Relaxed structures from a DFT study of HfSi2 (Cmcm); C49 structure, axes c < a < b, in shear on (100) along [001]

They can include metastable forms, forms that only their symmetry keeps from distorting, and reference structures, such as a clean host or a free molecule. Many lattices were held, and may come from another functional.

The crystal (HfSi2), relaxed in r2SCAN with its shear strain held at 1.4% and its other strains free:
{"group": "C2/c", "cell": {"a": 3.657, "b": 14.596, "c": 3.642, "beta": 90.8}, "sites": [["Hf", "4e", 0, 0.1058, 0.75], ["Si", "4e", 0, 0.2502, 0.25], ["Si", "4e", 0, 0.447, 0.75]]}

The crystal (HfSi2), relaxed in r2SCAN with its shear strain held at 3.5% and its other strains free:
{"group": "C2/c", "cell": {"a": 3.664, "b": 14.596, "c": 3.643, "beta": 92.0}, "sites": [["Hf", "4e", 0, 0.1059, 0.25], ["Si", "4e", 0, 0.2503, 0.75], ["Si", "4e", 0, 0.447, 0.25]]}

The crystal (HfSi2), relaxed in r2SCAN with its shear strain held at 7% and its other strains free:
{"group": "C2/c", "cell": {"a": 3.689, "b": 14.59, "c": 3.646, "beta": 93.98}, "sites": [["Hf", "4e", 0, 0.1061, 0.75], ["Si", "4e", 0, 0.2504, 0.25], ["Si", "4e", 0, 0.4472, 0.75]]}

The crystal (HfSi2), relaxed in r2SCAN with its shear strain held at 10.5% and its other strains free:
{"group": "C2/c", "cell": {"a": 3.728, "b": 14.572, "c": 3.653, "beta": 95.91}, "sites": [["Hf", "4e", 0, 0.1064, 0.75], ["Si", "4e", 0, 0.2506, 0.25], ["Si", "4e", 0, 0.4475, 0.75]]}

The crystal (HfSi2), relaxed in r2SCAN with its shear strain held at 14% and its other strains free:
{"group": "C2/c", "cell": {"a": 3.783, "b": 14.518, "c": 3.668, "beta": 97.78}, "sites": [["Hf", "4e", 0, 0.1067, 0.75], ["Si", "4e", 0, 0.2509, 0.25], ["Si", "4e", 0, 0.4477, 0.75]]}

The crystal (HfSi2), relaxed in r2SCAN with its shear strain held at 17.5% and its other strains free:
{"group": "C2/c", "cell": {"a": 3.853, "b": 14.405, "c": 3.691, "beta": 99.56}, "sites": [["Hf", "4e", 0, 0.1067, 0.25], ["Si", "4e", 0, 0.2511, 0.75], ["Si", "4e", 0, 0.4477, 0.25]]}

The crystal (HfSi2), relaxed in r2SCAN with its shear strain held at 21% and its other strains free:
{"group": "C2/c", "cell": {"a": 3.927, "b": 14.271, "c": 3.724, "beta": 101.27}, "sites": [["Hf", "4e", 0, 0.1067, 0.75], ["Si", "4e", 0, 0.2516, 0.25], ["Si", "4e", 0, 0.4478, 0.75]]}

The crystal (HfSi2), relaxed in r2SCAN with its shear strain held at 28% and its other strains free:
{"group": "C2/c", "cell": {"a": 4.097, "b": 13.966, "c": 3.801, "beta": 104.47}, "sites": [["Hf", "4e", 0, 0.1072, 0.75], ["Si", "4e", 0, 0.2526, 0.25], ["Si", "4e", 0, 0.4484, 0.75]]}

The crystal (HfSi2), relaxed in r2SCAN with its shear strain held at 24.5% and its other strains free:
{"group": "C2/c", "cell": {"a": 4.009, "b": 14.13, "c": 3.758, "beta": 102.91}, "sites": [["Hf", "4e", 0, 0.1069, 0.75], ["Si", "4e", 0, 0.2521, 0.25], ["Si", "4e", 0, 0.448, 0.75]]}

The crystal (HfSi2), relaxed in PBEsol with its shear strain held at 1.4% and its other strains free:
{"group": "C2/c", "cell": {"a": 3.655, "b": 14.37, "c": 3.639, "beta": 90.8}, "sites": [["Hf", "4e", 0, 0.1048, 0.25], ["Si", "4e", 0, 0.2502, 0.75], ["Si", "4e", 0, 0.4449, 0.25]]}

The crystal (HfSi2), relaxed in PBEsol with its shear strain held at 3.5% and its other strains free:
{"group": "C2/c", "cell": {"a": 3.662, "b": 14.369, "c": 3.64, "beta": 92.0}, "sites": [["Hf", "4e", 0, 0.1049, 0.25], ["Si", "4e", 0, 0.2502, 0.75], ["Si", "4e", 0, 0.445, 0.25]]}

The crystal (HfSi2), relaxed in PBEsol with its shear strain held at 7% and its other strains free:
{"group": "C2/c", "cell": {"a": 3.688, "b": 14.357, "c": 3.643, "beta": 93.98}, "sites": [["Hf", "4e", 0, 0.105, 0.75], ["Si", "4e", 0, 0.2504, 0.25], ["Si", "4e", 0, 0.4452, 0.75]]}

The crystal (HfSi2), relaxed in PBEsol with its shear strain held at 10.5% and its other strains free:
{"group": "C2/c", "cell": {"a": 3.731, "b": 14.314, "c": 3.651, "beta": 95.9}, "sites": [["Hf", "4e", 0, 0.1052, 0.25], ["Si", "4e", 0, 0.2507, 0.75], ["Si", "4e", 0, 0.4453, 0.25]]}

The crystal (HfSi2), relaxed in PBEsol with its shear strain held at 14% and its other strains free:
{"group": "C2/c", "cell": {"a": 3.791, "b": 14.215, "c": 3.668, "beta": 97.75}, "sites": [["Hf", "4e", 0, 0.1052, 0.25], ["Si", "4e", 0, 0.251, 0.75], ["Si", "4e", 0, 0.4453, 0.25]]}

The crystal (HfSi2), relaxed in PBEsol with its shear strain held at 17.5% and its other strains free:
{"group": "C2/c", "cell": {"a": 3.863, "b": 14.097, "c": 3.689, "beta": 99.53}, "sites": [["Hf", "4e", 0, 0.1051, 0.25], ["Si", "4e", 0, 0.2515, 0.75], ["Si", "4e", 0, 0.4452, 0.25]]}

The crystal (HfSi2), relaxed in PBEsol with its shear strain held at 21% and its other strains free:
{"group": "C2/c", "cell": {"a": 3.943, "b": 13.97, "c": 3.713, "beta": 101.22}, "sites": [["Hf", "4e", 0, 0.1052, 0.75], ["Si", "4e", 0, 0.2521, 0.25], ["Si", "4e", 0, 0.4452, 0.75]]}

The crystal (HfSi2), relaxed in PBEsol with its shear strain held at 28% and its other strains free:
{"group": "C2/c", "cell": {"a": 4.131, "b": 13.616, "c": 3.78, "beta": 104.34}, "sites": [["Hf", "4e", 0, 0.1053, 0.75], ["Si", "4e", 0, 0.2539, 0.25], ["Si", "4e", 0, 0.4453, 0.75]]}

The crystal (HfSi2), relaxed in PBEsol with its shear strain held at 24.5% and its other strains free:
{"group": "C2/c", "cell": {"a": 4.033, "b": 13.809, "c": 3.743, "beta": 102.82}, "sites": [["Hf", "4e", 0, 0.1052, 0.75], ["Si", "4e", 0, 0.2529, 0.25], ["Si", "4e", 0, 0.4452, 0.75]]}

The crystal (HfSi2), relaxed in RPBE with its shear strain held at 1.4% and its other strains free:
{"group": "C2/c", "cell": {"a": 3.705, "b": 14.718, "c": 3.676, "beta": 90.8}, "sites": [["Hf", "4e", 0, 0.1058, 0.25], ["Si", "4e", 0, 0.2503, 0.75], ["Si", "4e", 0, 0.4462, 0.25]]}

The crystal (HfSi2), relaxed in RPBE with its shear strain held at 3.5% and its other strains free:
{"group": "C2/c", "cell": {"a": 3.712, "b": 14.716, "c": 3.677, "beta": 92.0}, "sites": [["Hf", "4e", 0, 0.1059, 0.75], ["Si", "4e", 0, 0.2504, 0.25], ["Si", "4e", 0, 0.4462, 0.75]]}

The crystal (HfSi2), relaxed in RPBE with its shear strain held at 7% and its other strains free:
{"group": "C2/c", "cell": {"a": 3.738, "b": 14.703, "c": 3.681, "beta": 93.98}, "sites": [["Hf", "4e", 0, 0.1061, 0.25], ["Si", "4e", 0, 0.2505, 0.75], ["Si", "4e", 0, 0.4463, 0.25]]}

The crystal (HfSi2), relaxed in RPBE with its shear strain held at 10.5% and its other strains free:
{"group": "C2/c", "cell": {"a": 3.78, "b": 14.668, "c": 3.688, "beta": 95.9}, "sites": [["Hf", "4e", 0, 0.1063, 0.75], ["Si", "4e", 0, 0.2508, 0.25], ["Si", "4e", 0, 0.4465, 0.75]]}

The crystal (HfSi2), relaxed in RPBE with its shear strain held at 14% and its other strains free:
{"group": "C2/c", "cell": {"a": 3.838, "b": 14.589, "c": 3.706, "beta": 97.76}, "sites": [["Hf", "4e", 0, 0.1065, 0.75], ["Si", "4e", 0, 0.2511, 0.25], ["Si", "4e", 0, 0.4466, 0.75]]}

The crystal (HfSi2), relaxed in RPBE with its shear strain held at 17.5% and its other strains free:
{"group": "C2/c", "cell": {"a": 3.907, "b": 14.45, "c": 3.735, "beta": 99.55}, "sites": [["Hf", "4e", 0, 0.1064, 0.75], ["Si", "4e", 0, 0.2514, 0.25], ["Si", "4e", 0, 0.4467, 0.75]]}

The crystal (HfSi2), relaxed in RPBE with its shear strain held at 21% and its other strains free:
{"group": "C2/c", "cell": {"a": 3.986, "b": 14.311, "c": 3.766, "beta": 101.25}, "sites": [["Hf", "4e", 0, 0.1064, 0.75], ["Si", "4e", 0, 0.2519, 0.25], ["Si", "4e", 0, 0.4467, 0.75]]}

The crystal (HfSi2), relaxed in RPBE with its shear strain held at 28% and its other strains free:
{"group": "C2/c", "cell": {"a": 4.162, "b": 13.977, "c": 3.841, "beta": 104.43}, "sites": [["Hf", "4e", 0, 0.1067, 0.75], ["Si", "4e", 0, 0.2532, 0.25], ["Si", "4e", 0, 0.4471, 0.75]]}

The crystal (HfSi2), relaxed in RPBE with its shear strain held at 24.5% and its other strains free:
{"group": "C2/c", "cell": {"a": 4.07, "b": 14.156, "c": 3.802, "beta": 102.88}, "sites": [["Hf", "4e", 0, 0.1065, 0.75], ["Si", "4e", 0, 0.2525, 0.25], ["Si", "4e", 0, 0.4469, 0.75]]}
